Simulation summary

When La2PdCu in P4/mmm is calculated with PET-OMat-S (machine-learned potential), the bulk modulus B is 58 GPa.
We ran r²SCAN on BaMgNF in P4/nmm and found that its cell volume per atom is 16.9 Å³ per atom.
When Sr2Cu2InSi in P4mm is calculated with vdW-DF2, the calculated energy gap is 0.00 eV.
We ran WC on MgCd2As2 in P-3m1 and found that its single-crystal elastic constant C44 is 22.30 GPa, its Poisson's ratio (Voigt–Reuss–Hill average) is 0.339, its longitudinal sound velocity v_l (polycrystalline) is 3.912 km/s, its aggregate shear-wave velocity V_S is 1.933 km/s and its Debye temperature Θ_D from the average sound velocity is 230.3 K.
When Cu3In2Te2 in R-3m is calculated with GGA-PBEsol, the E_form is 0.01 eV per atom.
When MgSe2 in I4/mcm is calculated with HSE, the calculated density is 4.868 g/cm3, the mean nearest-neighbour distance is 2.542 Å, the unit-cell parameter a is 6.007 Å, the c is 6.891 Å and the mean distance d_avg of the 8 nearest atoms from the Mg site is 2.892 Å.
We ran r²SCAN on HfNiGe in Pnma (on the lattice of TiNiGe) and found that its density of states N(E) averaged over approximately E_F ± 0.4 eV is 0.314 states/eV per atom.
We ran PET-OMat-S (machine-learned potential) on Zr2CoSi2 in C2/m (-2% uniaxial strain along [100]) and found that its cell volume per atom is 15.9 Å³ per atom.